First-principles data

CrSb2F (No. 139)
functional: r2SCAN
Cr-site Vzz: -2.45 ×10²¹ V/m²
Cr-site field-gradient asymmetry parameter: 0.00
absolute value of eQV_zz/h at the chromium nucleus: 8.87 MHz
max. NQR freq. (Cr): 4.44 MHz
Sb-site Vzz: -6.65 ×10²¹ V/m²
Sb-site field-gradient asymmetry parameter: 0.00

Ca3Pt8Cu (No. 160)
functional: r2SCAN
Cu-site Vzz: -1.09 ×10²¹ V/m²
Cu-site field-gradient asymmetry parameter: 0.00
absolute value of eQV_zz/h at the copper nucleus: 5.82 MHz
max. NQR freq. (Cu): 2.91 MHz

BiSb2Te4 (No. 166)
functional: r²SCAN+rVV10
Bi-site Vzz: 4.07 ×10²¹ V/m²
Bi-site field-gradient asymmetry parameter: 0.00
absolute value of eQV_zz/h at the bismuth nucleus: 41.6 MHz
max. NQR freq. (Bi): 6.93 MHz
Sb-site Vzz: -6.66 ×10²¹ V/m²
Sb-site field-gradient asymmetry parameter: 0.00

CaRh6SiSb3 (No. 187)
functional: r2SCAN
Sb-site Vzz: 11.9 ×10²¹ V/m²
Sb-site field-gradient asymmetry parameter: 0.84
absolute value of eQV_zz/h at the antimony nucleus: 157 MHz
max. NQR freq. (Sb): 42.5 MHz

BaNiN (No. 123)
functional: r2SCAN
Ba-site Vzz: 30.3 ×10²¹ V/m²
Ba-site field-gradient asymmetry parameter: 0.00
absolute value of eQV_zz/h at the barium nucleus: 173 MHz
max. NQR freq. (Ba): 86.4 MHz
Ni-site Vzz: -2.98 ×10²¹ V/m²
Ni-site field-gradient asymmetry parameter: 0.00

Sr2Ag2In (No. 127)
functional: r2SCAN
Sr-site Vzz: -1.51 ×10²¹ V/m²
Sr-site field-gradient asymmetry parameter: 0.60
absolute value of eQV_zz/h at the strontium nucleus: 11.1 MHz
max. NQR freq. (Sr): 1.80 MHz
Ag-site Vzz: 9.44 ×10²¹ V/m²
Ag-site field-gradient asymmetry parameter: 0.41

Sc5Au2Si2 (No. 64)
functional: r2SCAN
Si-site Vzz: 2.18 ×10²¹ V/m²
Si-site field-gradient asymmetry parameter: 0.45

Li4Zn2F9 (No. 165)
functional: r2SCAN
Zn-site Vzz: 0.71 ×10²¹ V/m²
Zn-site field-gradient asymmetry parameter: 0.00
absolute value of eQV_zz/h at the zinc nucleus: 2.08 MHz
max. NQR freq. (Zn): 0.624 MHz

CuCrF5 (No. 12)
functional: r²SCAN+U
Cu-site Vzz: -18.5 ×10²¹ V/m²
Cu-site field-gradient asymmetry parameter: 0.01
absolute value of eQV_zz/h at the copper nucleus: 98.5 MHz
max. NQR freq. (Cu): 49.2 MHz
Cr-site Vzz: 1.09 ×10²¹ V/m²
Cr-site field-gradient asymmetry parameter: 0.24

Sr2PdCuN (No. 123)
functional: r2SCAN
Sr-site Vzz: -14.8 ×10²¹ V/m²
Sr-site field-gradient asymmetry parameter: 0.42
absolute value of eQV_zz/h at the strontium nucleus: 109 MHz
max. NQR freq. (Sr): 17.9 MHz
Cu-site Vzz: -9.10 ×10²¹ V/m²
Cu-site field-gradient asymmetry parameter: 0.00

MgPt6Sb (No. 123)
functional: r2SCAN
Mg-site Vzz: -0.02 ×10²¹ V/m²
Sb-site Vzz: 3.07 ×10²¹ V/m²
Sb-site field-gradient asymmetry parameter: 0.00
absolute value of eQV_zz/h at the antimony nucleus: 40.4 MHz
max. NQR freq. (Sb): 12.1 MHz

Li4US5 (No. 87)
functional: r2SCAN
Li-site Vzz: -0.028 ×10²¹ V/m²
Li-site field-gradient asymmetry parameter: 0.86
absolute value of eQV_zz/h at the lithium nucleus: 0.027 MHz
max. NQR freq. (Li): 0.015 MHz
U-site Vzz: 15.9 ×10²¹ V/m²
U-site field-gradient asymmetry parameter: 0.00

Sr6Au2O (No. 14)
functional: r2SCAN
O-site Vzz: 1.50 ×10²¹ V/m²
O-site field-gradient asymmetry parameter: 0.93
absolute value of eQV_zz/h at the oxygen nucleus: 0.930 MHz
max. NQR freq. (O): 0.249 MHz

Sr3Fe2WO9 (No. 12)
functional: r²SCAN+U
W-site Vzz: -3.58 ×10²¹ V/m²
W-site field-gradient asymmetry parameter: 0.93

CaHgAl2Br8 (R-3)
functional: r²SCAN+rVV10
Ca-site Vzz: -0.12 ×10²¹ V/m²
Ca-site field-gradient asymmetry parameter: 0.00
absolute value of eQV_zz/h at the calcium nucleus: 0.118 MHz
max. NQR freq. (Ca): 0.025 MHz
Al-site Vzz: -1.95 ×10²¹ V/m²
Al-site field-gradient asymmetry parameter: 0.00

BaLa7Mn8O24 (No. 221)
functional: r²SCAN+U
Ba-site Vzz: 0.00 ×10²¹ V/m²
Mn-site Vzz: 0.42 ×10²¹ V/m²
Mn-site field-gradient asymmetry parameter: 0.00
absolute value of eQV_zz/h at the manganese nucleus: 3.37 MHz
max. NQR freq. (Mn): 1.01 MHz